Simulation summary

r²SCAN+rVV10 predicts that Li₃PaNp₂Te₆ (space group No. 12) has a states at the Fermi level per eV per atom of its element (Pa 6d) of 0.45, a states at the Fermi level per eV per atom of its element (Pa 5f) of 2.62, a states at the Fermi level per eV per atom of its element (Np 6d) of 0.62, a states at the Fermi level per eV per atom of its element (Np 5f) of 0.32, a states at the Fermi level per eV per atom of its element (Te 5s) of 0.005 and a states at the Fermi level per eV per atom of its element (Te 5p) of 0.054.

r²SCAN gives BaNi₂In₂ (space group No. 129) a states at the Fermi level per eV per atom of its element (Ba 5d) of 0.53, a states at the Fermi level per eV per atom of its element (Ni 3d) of 0.67, a states at the Fermi level per eV per atom of its element (In 5s) of 0.064 and a states at the Fermi level per eV per atom of its element (In 5p) of 0.59.

r²SCAN gives Hf₂Ni₃Zn₂ (space group No. 166) a states at the Fermi level per eV per atom of its element (Hf 5d) of 0.54, a states at the Fermi level per eV per atom of its element (Ni 3d) of 0.37 and a states at the Fermi level per eV per atom of its element (Zn 3d) of 0.005.

r²SCAN predicts that Y₂CuAu₄Al₃ (space group No. 115) has a states at the Fermi level per eV per atom of its element (Y 4d) of 1.06, a states at the Fermi level per eV per atom of its element (Cu 3d) of 0.15, a states at the Fermi level per eV per atom of its element (Au 5d) of 0.10 and a states at the Fermi level per eV per atom of its element (Al 3p) of 0.55.